AuSn2Sb [R-3m], (11-20) surface, 4.2 Å film; r2SCAN meta-GGA; mean distance to the closest neighbouring atom: 2.786 Å; separation of the film's two opposite outermost atomic planes: 3.104 Å; minimum interatomic distance: 2.745 Å
ZrNbNiP(010) surface [#11], 5.3 Å thick film; r²SCAN+rVV10; surface energy per unit area: 2.63 J/m^2
TlSbTeO6 [P312], neutral Tl interstitial, 27-atom cell, from the pure elements; r2SCAN meta-GGA; energy of formation: 1.07 eV
Zr3Ti5Si8 [Pm], Ag substituting for Ti (site 5 of 5), 20% Ag; r2SCAN meta-GGA; density of electronic states g(E) within roughly 0.4 eV on either side of the Fermi level: 0.478 states/eV per atom
Ge3O4(010) surface [#55], 12.5 Å thick film; HSE06 hybrid DFT; ionization potential: 6.24 eV
La2Ni2Ag(101) surface [#127], 6.8 Å thick film; HSE06 hybrid DFT; calculated energy band gap: 0.00 eV
Z-phase NbCrN, neutral vacancy on the Nb sublattice, 24-atom host supercell; HSE12s; density of electronic states g(E) within roughly 0.4 eV on either side of the Fermi level: 0.297 states/eV per atom
ZrPdSb(001) surface [#62], 4.0 Å thick film; GGA-PBEsol; calculated energy band gap: 0.00 eV
Mo2STe3 [#156], neutral interstitial O, 24-atom simulation cell, with respect to the elemental phases; r²SCAN+rVV10 (remark: doubtful: it includes the strain energy of another functional's geometry); energy of formation: 0.46 eV
Y5Ge3 [#193]; HISS; density of electronic states g(E) within roughly 0.4 eV on either side of the Fermi level: 0.392 states/eV per atom
MnCoPtGa, (110) film, about 8 Å thick, with Ni for the outermost Co; HSE06 hybrid DFT; calculated energy band gap: 0.00 eV
SrIr2In2(100) surface [#139], 4.5 Å thick film; r2SCAN meta-GGA; surface energy per unit area: 1.05 J/m^2
Pt3Sn2 [#63]; HSE06 hybrid DFT; density of electronic states g(E) within roughly 0.4 eV on either side of the Fermi level: 0.316 states/eV per atom
Sn2PtS6 [#148], nanosheet, N = 2 layers; PET-OMat-S+D3(BJ) (machine-learned potential); energy of cleavage: 0.39 J/m^2
AuBi [Fm-3m], (110) surface, 10.3 Å film; r²SCAN+SOC; surface energy per unit area: 0.59 J/m^2
Pd2Bi [#36]; PET-MAD-S 1.6 (machine-learned potential); VRH shear modulus G: 19.51 GPa; isotropic Young's modulus in the Voigt–Reuss–Hill (VRH) scheme: 55.26 GPa; νH: 0.416; polycrystalline longitudinal sound velocity: 3.348 km/s; vt (polycrystal): 1.266 km/s; Debye temperature ΘD from the average sound velocity: 159.8 K
Co2AlSi2 [P-3m1], Cr substituting for Al, 1 in 6; MACE-MPA-0 (machine-learned potential); substitution energy E_sub: 1.55 eV
FeZn2 [Cmcm], (001) surface, 10.5 Å film; r²SCAN+rVV10; vacuum work function: 4.69 eV
YGaF6 [#225], neutral vacancy on the F sublattice, 32-atom host supercell; vdW-DF2; cell spin magnetic moment: 1 μB; highest spin magnetic moment among all atomic sites: 0.524 μB
cubic barium zirconium oxide, Ce at the Zr position, 1/7 substitution; GGA-PBEsol; substitution energy E_sub: 1.27 eV
Mg5Pd2Cu [Pbam], Al substituting for Mg (13-fold site), 1 in 20; r2SCAN meta-GGA; substitution energy E_sub: -0.43 eV
M'-yttrium orthotantalate [#13], Sn at the Ta position, 1/4 substitution; r2SCAN meta-GGA; cell spin magnetic moment: 1 μB; highest spin magnetic moment among all atomic sites: 0.284 μB
ZrMoSi [#62]; GGA-PBEsol; density of electronic states g(E) within roughly 0.4 eV on either side of the Fermi level: 0.472 states/eV per atom
Y3RhGa3Sn2, (10-10)-oriented film, about 12 Å thick, orientation given in the ordered crystal's axes, with silicon in place of the outermost tin; HSE12s; calculated energy band gap: 0.00 eV